Computed values

## non-crystalline Ga-Zn oxide of metal composition Ga:Zn = 1:1, O atom (of a hydroxyl; neighbours Ga at 1.88 Å (which has 5 O), Zn at 2.12 Å (4 O); H at 0.970 Å; 0.97 Å from the defect) at interstitial H (charge +1; as a hydroxyl; nearest metals Ga at 2.4 Å, Zn at 2.7 Å, Ga at 2.8 Å, Zn at 2.8 Å and Ga at 3.4 Å)
HSE06 ΔSCF on r²SCAN geometries results
remark: a learned potential made the glass; without the cell's charged background, about 0.2 eV higher per unit of positive charge
core-level O 1s binding-energy shift (relative to its element's mean in the defect-free film): 1.74 eV

## amorphous In-Ga-Zn oxide (In:Ga:Zn = 5:1:3), O atom (neighbours Zn at 1.95 Å (which has 3 O), In at 2.10 Å (5 O), In at 2.28 Å (6 O), In at 2.32 Å (5 O); 2.02 Å from the defect) at an O vacancy holding one H (charge +1; as H on metal; the missing O was bonded to 2 In and 2 Zn; nearest metals Zn at 1.9 Å, Zn at 2.0 Å, In at 2.2 Å, In at 2.4 Å and Ga at 3.3 Å)
HSE06 ΔSCF on r²SCAN geometries results
remark: not checked against measurements; a learned potential made the glass; without the cell's charged background, about 0.2 eV higher per unit of positive charge
core-level O 1s binding-energy shift (relative to its element's mean in the defect-free film): -0.04 eV